Calculated properties

GAM run on AlCu4Sc5, film, in (101) orientation,, film thickness ~13 Å, {510}-oriented with respect to the parent cubic axes, Ag in place of the outermost Cu (remark: doubtful) finished: work function = 3.57 eV
DFT (PBEsol) run on Al2NiPtTi2 [No. 187], (11-20)-oriented surface, 8.7 Å thin film finished: work function = 4.80 eV
r2SCAN+SOC run on Ag2Ta3 [No. 139], (110)-oriented surface, 7.1 Å thin film finished: work function = 4.57 eV
AM05 run on Ga3AuSc2 [No. 156], (11-20)-oriented surface, 4.3 Å thin film finished: work function = 4.00 eV
mBEEF run on Y3ScAg2 [P4/mmm], (110) surface, 7.5 Å film finished: work function = 3.17 eV
DFT-LDA run on Al3Rh2Ir [No. 123], (101)-oriented surface, 11.3 Å thin film finished: work function = 4.27 eV
r2SCAN meta-GGA run on SnAu2In2 [No. 11], (010)-oriented surface, 9.4 Å thin film finished: work function = 4.43 eV
r2SCAN meta-GGA run on FeMn [No. 187], (11-20)-oriented surface, 8.5 Å thin film (remark: doubtful) finished: work function = 3.90 eV